Simulation summary

4H-SiC (space group P63mc), substitutional sulfur on the carbon site next to a silicon vacancy, hk pair with h on the C sublattice and k on the Si sublattice, net magnetic moment 2 μB when the charge is 0 and 1 μB when it is -1 by HSE (remark: the spin is unsure; the carrier moves to other atoms on the way, and a lower barrier may exist; such barriers missed their lab check, and real ones can be far lower) -> non-radiative hole-capture barrier by Marcus theory, starting from charge state -1 1.65 eV
monoclinic HfO2, substitutional indium on the hafnium site next to substitutional lutetium on the hafnium site, μ_tot(q = 0) = 0 μB, μ_tot(q = -1) = 1 μB by HSE (remark: one charge is never the lowest (negative U); the carrier changes its orbital on the way; one vibration describes it poorly; the host also self-traps holes; from an extrapolated curve; such barriers missed their lab check, and real ones can be far lower) -> non-radiative hole-capture barrier by Marcus theory, starting from charge state -1 0.22 eV
c-Si, germanium substitutional next to a nitrogen interstitial defect, μ_tot(q = +1) = 0 μB, μ_tot(q = 0) = 1 μB by HSE (remark: such barriers missed their lab check, and real ones can be far lower) -> non-radiative hole-capture barrier by Marcus theory, starting from charge state 0 0.23 eV
beta-Ga2O3 (space group C2/m), S on O's site next to a vacancy of Ga, on the Ga site with 4 O neighbours at a mean 1.84 Å and the O site with 3 Ga neighbours at a mean 1.87 Å, net spin 1 μB at charge 0 and 0 μB at charge -1 by HISS (remark: the same atoms are lower as another defect; the host also self-traps holes; such barriers missed their lab check, and real ones can be far lower) -> non-radiative hole-capture barrier by Marcus theory, starting from charge state -1 0.85 eV
monoclinic ZrO2 (space group P21/c), Pd on Zr's site, net spin 1 μB at charge -1 and 0 μB at charge -2, in a metastable form at charge -1 by r²SCAN (remark: the carrier changes its orbital on the way; the host also self-traps holes; such barriers missed their lab check, and real ones can be far lower) -> non-radiative hole-capture barrier by Marcus theory, starting from charge state -2 0.01 eV
bixbyite In2O3 (space group Ia-3), substitutional zinc on the indium site next to an indium vacancy, 6-fold O-coordinated In site (mean distance 2.18 Å) and 6-fold O-coordinated In site (mean distance 2.19 Å), total magnetic moment 3 μB for q = +1 and 2 μB for q = 0 by r²SCAN (remark: the same atoms are lower as another defect; the spin is unsure; such barriers missed their lab check, and real ones can be far lower) -> Eb (Marcus), electron capture, q = +1 0.63 eV
alpha-Al2O3, substitutional gallium on the aluminum site next to a hydrogen interstitial defect, spin magnetic moments of 0 and 1 μB in charge states +1 and 0, respectively, metastable in charge state +1 by HSE (remark: one charge is never the lowest (negative U); other motions may carry the capture; the carrier changes its orbital on the way; one vibration describes it poorly; from an extrapolated curve; such barriers missed their lab check, and real ones can be far lower) -> non-radiative hole-capture barrier by Marcus theory, starting from charge state 0 0.18 eV
HfZrO4 (space group Pc), C on O's site, on the O site with 2 Hf + 2 Zr neighbours at a mean 2.19 Å, net spin 0 μB at charge +2 and 1 μB at charge +1, in a metastable form at charge +1 by DD-r2SCAN (remark: it has rearranged away from the named sites; one charge is never the lowest (negative U); such barriers missed their lab check, and real ones can be far lower) -> Eb (Marcus), electron capture, q = +2 0.05 eV
wurtzite AlN, substitutional strontium on the aluminum site, μ_tot(q = 0) = 1 μB, μ_tot(q = -1) = 0 μB by r²SCAN (remark: such barriers missed their lab check, and real ones can be far lower) -> non-radiative hole-capture barrier by Marcus theory, starting from charge state -1 0.03 eV